First-principles data

When the aqueous equilibrium [Fe(H2O)6]³⁺ + C6H4O2²⁻ ⇌ [Fe(C6H4O2)(H2O)4]⁺ + 2 H2O (ligand, in any protonation state: catecholate) is calculated with ωB97M-V/SMD//B3LYP-D4 with 12 explicit outer waters (remark: this method missed its lab check; the method's mean absolute error on like measurements is 1.8 log units; a ligand is largely a radical, so the oxidation state is only formal), the log10 K_assoc at T = 25 °C is 22.7 and the standard Gibbs free energy of reaction at 25 °C is -129.5 kJ mol⁻¹.
We ran rev-vdW-DF2 on loss of one H atom from adsorbed C2H5 to the surface, forming CH3CH* and H*, on Si-terminated TaSi2(10-12) and found that its C-H separation at the saddle point for the dissociating bond is 1.75 Å, its imaginary frequency of the transition state (magnitude, rigid slab) is 916 cm⁻¹, its net Bader charge of the adsorbate at the transition state is -1.06 e and its ZPE difference between transition state and initial state is -0.14 eV.
We ran HSE06-D3(BJ)//r2SCAN+rVV10 with a ωB97M-V cluster correction on the reaction Mo(C6H6)2 → Mo(C6H6)* + C6H6 on Si(100)-2×1:H, with a single H on every dimer atom (1.18 nm² of surface per supercell) (remark: r2SCAN+rVV10 missed its lab check on barriers; a lower path may exist; a structure isn't fully relaxed; other bonds change too; the saddle covers only part of the step) and found that its ETS relative to the separated reactants is 1.41 eV.
When the reaction Ta-N + H2O → Ta-OH + H-N of one molecule with one Ta-N bond in amorphous Ta3N5 (lowest found in a search over such bonds) is calculated with PBE0-D3(BJ) on r2SCAN+rVV10 geometries (remark: the same calculation in r2SCAN+rVV10 missed its lab check on reaction energies; a learned potential made the glass; the search is unsure in glasses with a metal; the attacked bond doesn't fully break), the product-state energy with the free molecule plus empty glass as the zero of energy (negative = more stable) is -1.50 eV.
When an O atom (of a hydroxyl; neighbours Zn at 1.99 Å (which has 4 O), In at 2.32 Å (6 O); H at 0.962 Å; 0.96 Å from the defect) at interstitial H (charge -1; as a hydroxyl; nearest metals Zn at 2.5 Å, Ga at 2.7 Å, Ga at 2.8 Å, Zn at 2.8 Å and In at 2.9 Å) in amorphous InGaZnO4 quenched at 3 K/ps is calculated with r2SCAN ΔSCF (remark: a learned potential made the glass; metals trap two of the electrons, and in HSE06 such forms are almost never as stable as charge +1; without the cell's charged background, about 0.2 eV higher per unit of positive charge), the O 1s binding energy relative to the average for oxygen in the defect-free film is 0.26 eV.
We ran ωB97X-D3(BJ) on gaseous HfCl4(NH3)⁻ (doublet, anion of: amminetetrachlorohafnium) and found that its minimum Hf–Cl distance between central atom and ligand is 2.421 Å, its longest center-to-ligand Hf–Cl distance is 2.491 Å, its Hf–N separation is 2.400 Å, its θ_min(Cl–Hf–Cl) is 94 °, its largest Cl–Hf–Cl bond angle is 154 ° and its minimum bond angle θ(Cl–Hf–N) is 76 °.
We ran DD-PBE0 on HSE06 geometries on the point defect Co_Si in 4H-carborundum (4H polytype, charge -2, spin 3/2, on the hexagonal site of Si, about C3v symmetry, nucleus: C with 3 Si at 1.82 to 1.83 Å and 1 Co at 2.02 Å, 2.02 Å from the atom with the most spin, mean of 3 alike) and found that its carbon-13 contact hyperfine coupling is 0.21 MHz, its b(¹³C) (where A∥ = a + 2b) is 2.31 MHz and its N↑ − N↓ in the atom's Voronoi cell is 0.071 electrons.
When Ag in place of one Si atom 2.5 Å below the Si-terminated tetragonal WSi2(112) surface is calculated with r2SCAN+rVV10 on rescaled rev-vdW-DF2 geometries (remark: the same calculation in rev-vdW-DF2 missed its lab check on pure metals), the substitution energy of Ag for Si relative to bulk Ag and bulk Si is 3.02 eV and the energy of segregation from the corresponding site 4.4 Å deep to this site (negative if favorable) is -0.14 eV.